Simulation summary

formula, space group, case, functional, remark, result
In2Zn3Ge3N8, Pm, "O substitutional on N (O_N) (site 2 of 8), on 1 of 16 sublattice sites", HSE06, -, calculated largest Eg near the Fermi energy 0.873 eV; calculated occupied-unoccupied gap 0.000 eV
Zn5Cd3Se8, Pmm2, "neutral Zn vacancy defect (Vac_Zn) (site 5 of 5), 32-atom simulation cell, with respect to the elemental phases", HSE06, doubtful: it includes the strain energy of another functional's geometry, defect formation enthalpy ΔHf 4.31 eV
tetragonal strontium hafnate, I4/mcm, "Sc substitutional on Sr (Sc_Sr), on 1 of 6 sublattice sites", HISS, -, net spin magnetization integrated over the cell 1 Bohr magnetons; largest on-site spin moment 0.751 Bohr magnetons
AgMg2Ca3, P4/mmm, "Zn substitutional on Mg (Zn_Mg), on 1 of 8 sublattice sites", r2SCAN, -, energy of substitution -0.13 eV
Ga2Co3Fe3, Pmmm, "neutral Ga-on-Fe antisite (Ga_Fe) (next to 6 Co and 2 Fe), cell size N_atoms = 32", N12, -, "near-Fermi-level density of states (DOS, window half-width ≈ 0.4 eV) 0.827 states/eV per atom; spin polarization ratio near the Fermi energy -25.92 %; net spin magnetization integrated over the cell 34.58 Bohr magnetons; largest on-site spin moment 2.601 Bohr magnetons"
BaMgO2, P3121, -, WC, -, ΔHf -2.75 eV per atom
Sb4S2SeTe3, Cm, -, PET-OMAD-S+D3(BJ) (machine-learned potential), -, G_Hill 21.19 GPa; E_VRH 55.52 GPa; νH 0.310
Cd2BaRb2S4, C2/m, -, r2SCAN, doubtful, directionally averaged hole effective mass (harmonic mean) 1.373 m0
AuPdV(110) surface, I4mm, 3.9 Å thick layer, HSEsol, -, calculated E_gap 0.00 eV
Mg2SSe, I-42d, "(110) surface, 10.2 Å film", rSCAN, -, ionization energy 6.45 eV
MoRb2Br5I, I4mm, "neutral Mo vacancy defect (Vac_Mo), cell size N_atoms = 36", PBEsol+SOC, -, "near-Fermi-level density of states (DOS, window half-width ≈ 0.4 eV) 0.358 states/eV per atom; net spin magnetization integrated over the cell 5.986 Bohr magnetons; largest on-site spin moment 1.687 Bohr magnetons; maximum on-site orbital magnetic moment (absolute value) 0.156 Bohr magnetons"
chalcopyrite magnesium silicon arsenide, -, "Lu substitutional on Mg (Lu_Mg), on 1 of 16 sublattice sites", r2SCAN, -, energy of substitution 0.65 eV
SnAu(100) surface, Pnma, 8.7 Å thick layer, HSE06, doubtful, workfunction 4.32 eV
Pd4Pt3Hf(010) surface, Immm, 9.9 Å thick layer, TM, -, workfunction 4.91 eV
PbIr2Ge, Pmc21, -, PET-OMAD-S (machine-learned potential), -, G_Hill 47.66 GPa; E_VRH 129.0 GPa; highest Γ-point phonon frequency of the simulation cell 281.4 1/cm; νH 0.353; isotropic aggregate VP 3.709 km/s; vt (polycrystal) 1.768 km/s
InAg3Mg2(10-10) surface, P-3m1, 8.1 Å thick layer, r2SCAN, -, γ_surf 0.82 J/m²
Nb2Hf2CN2, Imm2, -, HISS, -, "near-Fermi-level density of states (DOS, window half-width ≈ 0.4 eV) 0.291 states/eV per atom"
Sc5GeS4, -, "(110) film, about 12 Å thick ({210} on the underlying cubic axes), with In for the outermost Sc", HSE06, -, "near-Fermi-level density of states (DOS, window half-width ≈ 0.2 eV) 0.169 states/eV per atom"
Co3Pd, P4/mmm, "neutral O interstitial, 32-atom cell", PBEsol+DMFT, -, largest local d moment surviving at long times in the paramagnet 1.427 Bohr magnetons; largest instantaneous d-shell moment m_inst 1.814 Bohr magnetons
Cd8S5SeTe2, Pmm2, "Hg substitutional on Cd (Hg_Cd) (site 1 of 6), on 1 of 16 sublattice sites", r2SCAN, -, a-axis length 4.321 Å; unit cell dimension b 8.647 Å; unit cell dimension c 12.03 Å; mean dopant-site bond length (CN = 4) 2.709 Å; volume change per atom 0.134 %
L10 AuCu, P4/mmm, "Cr substituting for Cu, 1 in 16", MACE-MPA-0 (machine-learned potential), -, energy of substitution 0.58 eV
Ga2Cu2Ni2TiHf, P-4m2, "neutral Ti vacancy defect (Vac_Ti), 32-atom simulation cell, with respect to the elemental phases", HSE06, doubtful: it includes the strain energy of another functional's geometry, defect formation enthalpy ΔHf 0.38 eV
Ti2HfGeO8, Pm, "neutral Ge self-interstitial (Ge_i), cell size N_atoms = 24", DD-RSH-CAM, -, calculated largest Eg near the Fermi energy 4.307 eV; calculated occupied-unoccupied gap 4.307 eV
SrBaGe3(001) surface, Cmcm, 6.3 Å thick layer, r2SCAN+SOC, -, "near-Fermi-level density of states (DOS, window half-width ≈ 0.2 eV) 0.588 states/eV per atom"